TaBa2Li3N4 (C2/c), (001) face, film thickness 9.6 Å
functional: BEEF-vdW
remark: doubtful: it includes the strain energy of another functional's geometry
surface energy: 0.8 J/m²

SnPt2STe3Se2 (Cm)
functional: r2SCAN+SOC
remark: doubtful: it includes the strain energy of another functional's geometry
energy of mixing from SnPt2SSe5 and SnPt2STe5 in the Cm structure: 23.96 meV/atom

Al2Mn (Fddd), (010) face, film thickness 3.9 Å
functional: DFT (PBEsol)
work function: 4.7 eV

Ag4GaSn (C2/m), neutral B interstitial, 24-atom cell, from the pure elements
functional: HSE06 hybrid DFT
remark: doubtful: it includes the strain energy of another functional's geometry
formation energy: 2.1 eV

Ir4In2EuGe4 (I-42m)
functional: SevenNet-0 (machine-learned potential)
formation energy: -0.5 eV per atom

Mo3TaGe4Si4 (Pm), neutral C_i, 24-atom supercell
functional: r2SCAN meta-GGA
density of states within about 0.4 eV of the Fermi level: 0.156 states/eV per atom

SbSe2 (R-3m), sheet, N = 2 layers
functional: rVV10
density of states within about 0.2 eV of the Fermi level: 0.728 states/eV per atom

Ti3CN2 (P4/nmm), neutral V_Ti (next to 6 N), 48-atom cell, chemical potentials of the pure elements
functional: optB88-vdW
remark: doubtful: it includes the strain energy of another functional's geometry
formation energy: 3.7 eV